Relaxed structures from a DFT study of Mo(N(CH3)2)4 adsorbed on Mo(321) precovered with 16.2 B per nm²

They can include metastable forms and reference structures, such as a clean host or a free molecule. Learned potentials proposed many of the starting structures, and made any amorphous part.

A slab (B27C8H24Mo100N4, net moment 0.6 μB), relaxed in rev-vdW-DF2 with the first 45 atoms held:
163
Lattice="13.6343 0 0 -5.9991 12.2436 0 0 0 30" pbc="T T F"
Mo 0 0 6
Mo 2.363 1.36 6
Mo 4.727 2.721 6
Mo 7.09 4.081 6
Mo 9.453 5.442 6
Mo -1.818 6.802 6
Mo 0.545 8.162 6
Mo 2.909 9.523 6
Mo 5.272 10.883 6
Mo 9.271 0.291 6.841
Mo 11.635 1.652 6.841
Mo 0.364 3.012 6.841
Mo 2.727 4.373 6.841
Mo 5.09 5.733 6.841
Mo 7.453 7.093 6.841
Mo -3.818 8.454 6.841
Mo -1.454 9.814 6.841
Mo 0.909 11.175 6.841
Mo 4.908 0.583 7.683
Mo 7.272 1.943 7.683
Mo 9.635 3.304 7.683
Mo -1.636 4.664 7.683
Mo 0.727 6.025 7.683
Mo 3.09 7.385 7.683
Mo 5.454 8.745 7.683
Mo 7.817 10.106 7.683
Mo -3.454 11.466 7.683
Mo 0.545 0.875 8.525
Mo 2.909 2.235 8.525
Mo 5.272 3.595 8.525
Mo 7.635 4.956 8.525
Mo 9.998 6.316 8.525
Mo -1.272 7.677 8.525
Mo 1.091 9.037 8.525
Mo 3.454 10.397 8.525
Mo 5.817 11.758 8.525
Mo 9.817 1.166 9.366
Mo 12.18 2.526 9.366
Mo 0.909 3.887 9.366
Mo 3.272 5.247 9.366
Mo 5.636 6.608 9.366
Mo 7.999 7.968 9.366
Mo -3.272 9.328 9.366
Mo -0.909 10.689 9.366
Mo 1.454 12.049 9.366
Mo 3.091 0.099 10.186
Mo 5.469 1.456 10.213
Mo 7.817 2.833 10.224
Mo 10.188 4.198 10.227
Mo -1.082 5.56 10.229
Mo 1.268 6.912 10.209
Mo 3.654 8.278 10.175
Mo 6.013 9.612 10.178
Mo -5.257 10.968 10.167
Mo 3.447 3.087 10.959
Mo 12.372 0.427 11.053
Mo 1.079 1.772 11.053
Mo 5.849 4.496 11.073
Mo 8.198 5.843 11.102
Mo -3.074 7.191 11.061
Mo -0.696 8.591 11.111
Mo 1.662 9.966 11.053
Mo 4.02 11.327 11.064
Mo 8.032 0.722 11.932
Mo 10.395 2.058 11.908
Mo -0.908 3.451 11.915
Mo 1.461 4.763 11.889
Mo 3.832 6.141 11.891
Mo 6.2 7.471 11.938
Mo 8.584 8.807 11.94
Mo -2.702 10.182 11.896
Mo -0.397 11.602 11.915
Mo 6.584 10.477 12.593
Mo -4.696 11.823 12.629
Mo 1.977 7.855 12.683
Mo 4.286 9.218 12.719
Mo 3.611 0.931 12.776
Mo 6.024 2.368 12.791
Mo 8.447 3.725 12.764
Mo 10.83 5.103 12.789
Mo -0.384 6.457 12.82
Mo 3.9 3.788 13.291
Mo 2.109 10.875 13.516
Mo 12.905 1.19 13.613
Mo 1.525 2.571 13.556
Mo -2.543 8.009 13.575
Mo -0.047 9.388 13.688
Mo 4.623 12.081 13.666
Mo 6.154 5.289 13.78
Mo 8.619 6.617 13.753
Mo 8.416 1.546 14.329
Mo 10.812 2.729 14.33
Mo 6.591 8.309 14.347
Mo 5.969 0.062 14.408
Mo -0.465 4.153 14.437
Mo 2.047 5.436 14.433
Mo 4.211 6.856 14.39
Mo -2.355 10.817 14.379
B 2.887 8.903 14.547
Mo 8.758 9.728 14.454
B 0.999 7.48 14.616
B 2.166 0.502 14.716
B 7.087 3.436 14.701
B 4.721 1.932 14.767
B 9.613 4.745 14.815
B 8.006 4.774 14.814
B 5.445 10.287 14.804
B 3.756 10.353 14.819
B 6.781 11.339 14.756
B -1.531 6.146 14.924
B -5.354 11.986 14.851
B 5.378 3.513 15.046
B -0.658 7.678 15.138
B 4.537 8.889 15.132
B 3.834 0.558 15.176
B 2.975 1.985 15.214
B 6.35 2.078 15.237
B 11.189 4.714 15.239
B 0.159 6.162 15.196
B 10.395 6.289 15.204
B 2.701 3.604 15.349
B 4.169 4.778 15.288
B 9.588 7.791 15.424
B -1.475 9.097 15.445
B -3.115 9.163 15.636
B -2.336 7.647 15.842
H 0.177 11.652 16.552
H 1.965 11.523 16.804
H 11.075 2.145 17.112
H 4.751 11.897 17.122
H 8.303 3.599 17.314
C 0.991 11.346 17.274
H 0.848 10.257 17.417
H 6.633 4.195 17.47
C 7.557 3.964 18.03
C 10.711 2.149 18.162
C 4.402 11.993 18.166
N 9.768 1.055 18.362
H 10.239 3.122 18.353
H 3.69 11.177 18.364
H -1.269 12.222 18.448
H 7.929 4.905 18.479
N 0.847 12.064 18.518
H 11.598 2.041 18.815
H 5.274 11.873 18.834
N 7.307 2.976 19.075
C -0.469 11.867 19.123
Mo 8.042 1.197 19.193
H -0.644 10.793 19.319
H 5.266 3.488 19.362
C 6.199 3.374 19.943
H 5.456 0.165 20.077
H 6.42 4.348 20.419
H 6.036 2.631 20.736
H 1.858 11.041 20.961
N 8.224 0.87 21.102
H 8.703 2.873 21.57
C 2.259 11.773 21.674
H 3.289 11.47 21.945
C 8.743 1.874 22.025
H 9.791 1.663 22.31
H 1.649 11.733 22.596
H 8.142 1.891 22.954

A slab (B27C8H24Mo100N4, net moment 0.5 μB), relaxed in rev-vdW-DF2 with the first 45 atoms held:
163
Lattice="13.6343 0 0 -5.9991 12.2436 0 0 0 30" pbc="T T F"
Mo 0 0 6
Mo 2.363 1.36 6
Mo 4.727 2.721 6
Mo 7.09 4.081 6
Mo 9.453 5.442 6
Mo -1.818 6.802 6
Mo 0.545 8.162 6
Mo 2.909 9.523 6
Mo 5.272 10.883 6
Mo 9.271 0.291 6.841
Mo 11.635 1.652 6.841
Mo 0.364 3.012 6.841
Mo 2.727 4.373 6.841
Mo 5.09 5.733 6.841
Mo 7.453 7.093 6.841
Mo -3.818 8.454 6.841
Mo -1.454 9.814 6.841
Mo 0.909 11.175 6.841
Mo 4.908 0.583 7.683
Mo 7.272 1.943 7.683
Mo 9.635 3.304 7.683
Mo -1.636 4.664 7.683
Mo 0.727 6.025 7.683
Mo 3.09 7.385 7.683
Mo 5.454 8.745 7.683
Mo 7.817 10.106 7.683
Mo -3.454 11.466 7.683
Mo 0.545 0.875 8.525
Mo 2.909 2.235 8.525
Mo 5.272 3.595 8.525
Mo 7.635 4.956 8.525
Mo 9.998 6.316 8.525
Mo -1.272 7.677 8.525
Mo 1.091 9.037 8.525
Mo 3.454 10.397 8.525
Mo 5.817 11.758 8.525
Mo 9.817 1.166 9.366
Mo 12.18 2.526 9.366
Mo 0.909 3.887 9.366
Mo 3.272 5.247 9.366
Mo 5.636 6.608 9.366
Mo 7.999 7.968 9.366
Mo -3.272 9.328 9.366
Mo -0.909 10.689 9.366
Mo 1.454 12.049 9.366
Mo 3.092 0.101 10.185
Mo 5.469 1.457 10.215
Mo 7.816 2.832 10.226
Mo 10.185 4.196 10.228
Mo -1.082 5.559 10.226
Mo 1.269 6.912 10.211
Mo 3.652 8.277 10.178
Mo 6.013 9.613 10.176
Mo -5.257 10.969 10.165
Mo 3.449 3.09 10.962
Mo 12.372 0.428 11.051
Mo 1.08 1.774 11.051
Mo 5.849 4.493 11.076
Mo 8.197 5.839 11.104
Mo -3.076 7.19 11.057
Mo -0.696 8.591 11.108
Mo 1.664 9.965 11.055
Mo 4.019 11.327 11.066
Mo 8.031 0.717 11.933
Mo 10.396 2.06 11.903
Mo -0.911 3.451 11.913
Mo 1.463 4.767 11.89
Mo 3.833 6.141 11.895
Mo 6.201 7.468 11.935
Mo 8.582 8.809 11.937
Mo -2.705 10.183 11.891
Mo -0.397 11.603 11.918
Mo 6.588 10.478 12.591
Mo -4.698 11.826 12.628
Mo 1.982 7.862 12.698
Mo 4.299 9.22 12.716
Mo 3.611 0.933 12.771
Mo 6.032 2.366 12.797
Mo 8.443 3.72 12.779
Mo 10.827 5.1 12.788
Mo -0.388 6.456 12.812
Mo 3.902 3.789 13.299
Mo 2.11 10.867 13.528
Mo 12.907 1.195 13.609
Mo 1.526 2.578 13.552
Mo -2.553 8.009 13.569
Mo 8.616 6.612 13.749
Mo -0.067 9.386 13.667
Mo 4.63 12.077 13.657
Mo 6.158 5.283 13.784
Mo 8.401 1.528 14.321
Mo 10.817 2.728 14.333
Mo 6.596 8.299 14.343
Mo 5.967 0.052 14.408
Mo -0.465 4.157 14.431
Mo 2.045 5.445 14.434
Mo 4.216 6.855 14.394
Mo -2.366 10.821 14.375
B 2.92 8.903 14.543
Mo 8.748 9.728 14.453
B 0.978 7.479 14.604
B 2.163 0.514 14.711
B 7.093 3.441 14.748
B 4.724 1.929 14.762
B 9.61 4.746 14.805
B 8.003 4.783 14.842
B 5.461 10.294 14.812
B 3.769 10.358 14.826
B 6.783 11.36 14.754
B -1.538 6.149 14.91
B -5.348 11.991 14.851
B 5.376 3.513 15.058
B -0.668 7.68 15.132
B 4.556 8.892 15.131
B 3.829 0.561 15.168
B 2.975 1.992 15.21
B 6.349 2.073 15.244
B 11.188 4.72 15.225
B 0.151 6.164 15.194
B 10.39 6.289 15.201
B 4.165 4.777 15.297
B 2.696 3.61 15.352
B 9.58 7.79 15.42
B -1.488 9.098 15.432
B -3.125 9.164 15.629
B -2.344 7.649 15.837
H 0.883 11.058 16.289
H 10.019 2.031 16.355
H 8.842 3.103 17.185
H -0.269 12.133 17.193
C 0.394 11.264 17.285
C 9.759 2.528 17.356
H -0.228 10.375 17.5
H 10.592 3.215 17.593
H 2.766 10.007 17.602
H 11.147 0.242 17.664
H 4.619 2.274 17.938
H 6.405 4.134 17.953
N 1.39 11.463 18.315
N 9.6 1.518 18.368
C 2.214 10.27 18.522
C 10.832 0.759 18.59
H 1.576 9.409 18.791
H 4.931 0.832 18.95
H 11.65 1.438 18.891
C 5.095 1.916 18.871
N 6.525 2.228 18.86
C 6.764 3.67 18.891
H 7.836 3.887 18.995
Mo 7.907 0.908 19.091
H 2.937 10.433 19.335
H 10.69 0.012 19.384
H 4.591 2.408 19.723
H 6.228 4.142 19.735
N 8.24 0.548 20.975
H 0.799 11.257 21.111
H 9.696 2.061 21.188
C 9.073 1.404 21.811
C 1.405 11.897 21.767
H 6.723 0.213 22.436
H 9.743 0.791 22.444
H 2.034 11.245 22.403
H 8.465 2.036 22.486

A slab (B27C8H24Mo100N4, net moment 0.6 μB), relaxed in rev-vdW-DF2 with the first 45 atoms held:
163
Lattice="13.6343 0 0 -5.9991 12.2436 0 0 0 30" pbc="T T F"
Mo 0 0 6
Mo 2.363 1.36 6
Mo 4.727 2.721 6
Mo 7.09 4.081 6
Mo 9.453 5.442 6
Mo -1.818 6.802 6
Mo 0.545 8.162 6
Mo 2.909 9.523 6
Mo 5.272 10.883 6
Mo 9.271 0.291 6.841
Mo 11.635 1.652 6.841
Mo 0.364 3.012 6.841
Mo 2.727 4.373 6.841
Mo 5.09 5.733 6.841
Mo 7.453 7.093 6.841
Mo -3.818 8.454 6.841
Mo -1.454 9.814 6.841
Mo 0.909 11.175 6.841
Mo 4.908 0.583 7.683
Mo 7.272 1.943 7.683
Mo 9.635 3.304 7.683
Mo -1.636 4.664 7.683
Mo 0.727 6.025 7.683
Mo 3.09 7.385 7.683
Mo 5.454 8.745 7.683
Mo 7.817 10.106 7.683
Mo -3.454 11.466 7.683
Mo 0.545 0.875 8.525
Mo 2.909 2.235 8.525
Mo 5.272 3.595 8.525
Mo 7.635 4.956 8.525
Mo 9.998 6.316 8.525
Mo -1.272 7.677 8.525
Mo 1.091 9.037 8.525
Mo 3.454 10.397 8.525
Mo 5.817 11.758 8.525
Mo 9.817 1.166 9.366
Mo 12.18 2.526 9.366
Mo 0.909 3.887 9.366
Mo 3.272 5.247 9.366
Mo 5.636 6.608 9.366
Mo 7.999 7.968 9.366
Mo -3.272 9.328 9.366
Mo -0.909 10.689 9.366
Mo 1.454 12.049 9.366
Mo 3.092 0.1 10.188
Mo 5.471 1.457 10.214
Mo 7.816 2.83 10.224
Mo 10.185 4.198 10.226
Mo -1.082 5.56 10.229
Mo 1.268 6.915 10.215
Mo 3.649 8.277 10.18
Mo 6.013 9.611 10.172
Mo -5.254 10.97 10.162
Mo 12.371 0.428 11.048
Mo 1.08 1.773 11.048
Mo 3.449 3.089 10.956
Mo 5.846 4.494 11.072
Mo 8.199 5.838 11.102
Mo -3.073 7.191 11.06
Mo -0.695 8.591 11.115
Mo 1.665 9.965 11.065
Mo 4.017 11.327 11.066
Mo 8.032 0.714 11.938
Mo 10.387 2.058 11.906
Mo -0.912 3.452 11.909
Mo 1.459 4.767 11.891
Mo 3.833 6.146 11.896
Mo 6.202 7.465 11.932
Mo 8.587 8.806 11.936
Mo -2.702 10.183 11.899
Mo -0.392 11.6 11.919
Mo 6.592 10.475 12.576
Mo -4.701 11.822 12.637
Mo 1.985 7.868 12.718
Mo 4.309 9.225 12.712
Mo 3.606 0.931 12.771
Mo 6.031 2.364 12.787
Mo 8.438 3.72 12.768
Mo 10.829 5.1 12.791
Mo -0.389 6.458 12.816
Mo 3.899 3.785 13.288
Mo 1.529 2.571 13.539
Mo 12.897 1.206 13.58
Mo -2.552 8.01 13.576
Mo 2.118 10.87 13.55
Mo 8.619 6.604 13.749
Mo -0.053 9.386 13.699
Mo 4.636 12.081 13.666
Mo 6.158 5.282 13.782
Mo 8.407 1.522 14.346
Mo 10.794 2.723 14.319
Mo 6.608 8.29 14.337
Mo 5.971 0.06 14.388
Mo -0.477 4.142 14.449
Mo 2.044 5.447 14.429
Mo 4.221 6.863 14.395
Mo 8.748 9.73 14.449
Mo -2.354 10.821 14.391
B 2.947 8.913 14.549
B 0.962 7.464 14.608
B 2.175 0.513 14.733
B 4.727 1.932 14.748
B 7.092 3.432 14.737
B 6.801 11.39 14.724
B 9.606 4.74 14.814
B 8.002 4.771 14.833
B 5.489 10.296 14.794
B 3.795 10.361 14.829
B -1.547 6.14 14.909
B -5.333 12.019 14.856
B 5.381 3.511 15.03
B -0.675 7.669 15.144
B 4.582 8.897 15.131
B 3.843 0.563 15.175
B 2.986 1.997 15.198
B 6.345 2.069 15.243
B 11.179 4.708 15.233
B 0.142 6.151 15.198
B 10.385 6.285 15.207
B 2.71 3.616 15.337
B 4.174 4.786 15.275
B 9.576 7.789 15.419
B -1.485 9.093 15.452
B -3.127 9.161 15.632
B -2.349 7.644 15.845
H 0.138 3.302 16.598
H 0.381 1.563 16.914
C -0.071 2.473 17.328
H 12.465 2.348 17.378
H -5.027 11.107 17.496
H 4.684 3.474 17.639
H 4.416 1.718 17.732
H -2.482 11.148 17.824
C 4.635 2.613 18.33
H 0.225 4.905 18.436
C -5.101 11.517 18.52
N 0.47 2.808 18.63
H 7.617 12.123 18.575
N 2.078 0.084 18.822
H 5.628 2.49 18.803
C -2.693 11.535 18.837
C -0.035 4.084 19.129
H -1.138 4.051 19.215
H -5.191 10.672 19.228
H -1.839 12.148 19.157
N 3.615 2.819 19.354
H 3.802 4.934 19.393
Mo 1.937 1.878 19.486
H -2.788 10.673 19.523
C 3.821 4.069 20.081
H 0.384 4.308 20.121
H 4.806 4.06 20.585
H 3.044 4.207 20.847
H -0.578 1.83 21.09
N 1.512 1.839 21.385
C 0.157 1.625 21.88
H 3.525 1.747 22.014
H 0.009 0.587 22.234
C 2.515 1.575 22.41
H -0.052 2.299 22.732
H 2.458 0.533 22.78
H 2.364 2.244 23.279

A slab (B27C8H24Mo100N4, net moment 0.6 μB), relaxed in rev-vdW-DF2 with the first 45 atoms held:
163
Lattice="13.6343 0 0 -5.9991 12.2436 0 0 0 30" pbc="T T F"
Mo 0 0 6
Mo 2.363 1.36 6
Mo 4.727 2.721 6
Mo 7.09 4.081 6
Mo 9.453 5.442 6
Mo -1.818 6.802 6
Mo 0.545 8.162 6
Mo 2.909 9.523 6
Mo 5.272 10.883 6
Mo 9.271 0.291 6.841
Mo 11.635 1.652 6.841
Mo 0.364 3.012 6.841
Mo 2.727 4.373 6.841
Mo 5.09 5.733 6.841
Mo 7.453 7.093 6.841
Mo -3.818 8.454 6.841
Mo -1.454 9.814 6.841
Mo 0.909 11.175 6.841
Mo 4.908 0.583 7.683
Mo 7.272 1.943 7.683
Mo 9.635 3.304 7.683
Mo -1.636 4.664 7.683
Mo 0.727 6.025 7.683
Mo 3.09 7.385 7.683
Mo 5.454 8.745 7.683
Mo 7.817 10.106 7.683
Mo -3.454 11.466 7.683
Mo 0.545 0.875 8.525
Mo 2.909 2.235 8.525
Mo 5.272 3.595 8.525
Mo 7.635 4.956 8.525
Mo 9.998 6.316 8.525
Mo -1.272 7.677 8.525
Mo 1.091 9.037 8.525
Mo 3.454 10.397 8.525
Mo 5.817 11.758 8.525
Mo 9.817 1.166 9.366
Mo 12.18 2.526 9.366
Mo 0.909 3.887 9.366
Mo 3.272 5.247 9.366
Mo 5.636 6.608 9.366
Mo 7.999 7.968 9.366
Mo -3.272 9.328 9.366
Mo -0.909 10.689 9.366
Mo 1.454 12.049 9.366
Mo 3.091 0.099 10.186
Mo 5.469 1.456 10.213
Mo 7.817 2.833 10.224
Mo 10.188 4.198 10.227
Mo -1.081 5.56 10.229
Mo 1.268 6.911 10.208
Mo 3.654 8.278 10.175
Mo 6.013 9.612 10.178
Mo -5.257 10.968 10.167
Mo 3.447 3.087 10.959
Mo 12.372 0.427 11.054
Mo 1.079 1.771 11.053
Mo 5.849 4.496 11.073
Mo 8.198 5.843 11.102
Mo -3.074 7.191 11.061
Mo -0.696 8.591 11.111
Mo 1.662 9.966 11.053
Mo 4.02 11.327 11.064
Mo 8.033 0.722 11.932
Mo 10.396 2.058 11.908
Mo -0.908 3.451 11.915
Mo 1.461 4.763 11.889
Mo 3.833 6.141 11.89
Mo 6.2 7.471 11.938
Mo 8.584 8.807 11.94
Mo -2.702 10.182 11.896
Mo -0.397 11.602 11.916
Mo 6.584 10.477 12.594
Mo -4.695 11.823 12.629
Mo 1.977 7.855 12.681
Mo 4.285 9.217 12.719
Mo 3.611 0.931 12.776
Mo 6.025 2.368 12.791
Mo 8.447 3.725 12.764
Mo 10.831 5.103 12.789
Mo -0.383 6.457 12.82
Mo 3.9 3.788 13.291
Mo 2.108 10.876 13.516
Mo 12.906 1.188 13.615
Mo 1.526 2.571 13.556
Mo -2.542 8.008 13.575
Mo -0.046 9.388 13.688
Mo 4.623 12.081 13.666
Mo 6.155 5.289 13.78
Mo 8.619 6.617 13.754
Mo 8.416 1.546 14.329
Mo 10.813 2.729 14.329
Mo 6.591 8.31 14.347
Mo 5.969 0.062 14.409
Mo -0.464 4.153 14.437
Mo 2.048 5.436 14.432
Mo 4.211 6.856 14.389
Mo -2.354 10.818 14.379
B 2.884 8.903 14.547
Mo 8.759 9.727 14.454
B 1.001 7.481 14.617
B 2.165 0.503 14.716
B 7.087 3.436 14.702
B 4.721 1.932 14.768
B 9.614 4.745 14.816
B 8.007 4.774 14.815
B 5.443 10.287 14.804
B 3.754 10.353 14.819
B 6.781 11.335 14.756
B -1.53 6.146 14.926
B -5.354 11.983 14.851
B 5.378 3.513 15.045
B -0.656 7.679 15.138
B 4.535 8.888 15.132
B 3.834 0.558 15.177
B 2.974 1.984 15.214
B 6.35 2.078 15.237
B 11.19 4.714 15.239
B 0.161 6.162 15.196
B 10.396 6.289 15.204
B 2.701 3.604 15.349
B 4.169 4.778 15.288
B 9.589 7.791 15.424
B -1.474 9.098 15.445
B -3.114 9.163 15.636
B -2.335 7.647 15.842
H 0.192 11.652 16.564
H 1.981 11.533 16.805
H 11.086 2.196 17.146
H 4.78 11.943 17.11
H 8.308 3.594 17.325
C 1.012 11.346 17.279
H 0.878 10.255 17.416
H 6.635 4.179 17.476
C 7.559 3.955 18.039
C 10.722 2.176 18.196
C 4.43 12.018 18.156
H 3.725 11.193 18.339
N 9.787 1.071 18.374
H 10.243 3.141 18.406
H 7.923 4.9 18.486
N 0.872 12.055 18.53
H -1.246 12.205 18.477
H 11.609 2.061 18.847
H 5.303 11.892 18.822
N 7.314 2.968 19.086
C -0.439 11.846 19.142
Mo 8.059 1.194 19.205
H -0.609 10.769 19.328
H 5.269 3.468 19.367
C 6.201 3.36 19.951
H 5.49 0.133 20.103
H 6.414 4.335 20.427
H 6.041 2.616 20.744
H 1.907 11.027 20.962
N 8.245 0.861 21.113
H 8.698 2.867 21.59
C 2.299 11.761 21.678
H 3.333 11.47 21.947
C 8.751 1.866 22.041
H 9.802 1.667 22.325
H 1.69 11.707 22.601
H 8.15 1.871 22.97
